Calculated properties

* ordered In$_{0.8}$Ga$_{0.2}$P$_{0.6}$Sb$_{0.4}$ (R3m), +1.5% (0001) biaxial strain: DFT-PBEsol E$_{strain}$ 4.039 meV per atom, mean in-plane normal stress in the tension-positive convention 1.546 GPa
* ordered KCl$_{0.5}$Br$_{0.5}$ (R$\bar{3}$m), +1% (0001) biaxial strain: MACE-MPA-0 (machine-learned potential) E$_{strain}$ 0.606 meV per atom, mean in-plane normal stress in the tension-positive convention 0.274 GPa
* SnGe2Te3 (P-3m1), +4.5% uniaxial strain along [11-20]: DFT-PBEsol E$_{strain}$ 12.25 meV per atom, stress along the uniaxial loading direction (positive for tension) 3.168 GPa
* W$_2$MoS$_3$Se$_3$, two-dimensional (2D) nanosheet, +1% in-plane biaxial strain: PET-MAD-S 1.6 (machine-learned potential) E$_{strain}$ 3.051 meV per atom, average in-plane stress σ$_{2D}$ (+ tensile, − compressive) 1.575 N/m